Task: estimate the r²SCAN and r²SCAN+rVV10 result for Ba2InSbTe5 in Pnma.
Answer: ε(0) 39

Task: estimate the HSE06 + spin-orbit coupling result for GaTe in R-3m.
Answer: intrinsic conductivity normalised by the relaxation time τ at 600 K 0.0051 ×10¹⁸ per Ω m s and intrinsic conductivity normalised by the relaxation time τ at 900 K 0.087 ×10¹⁸ per Ω m s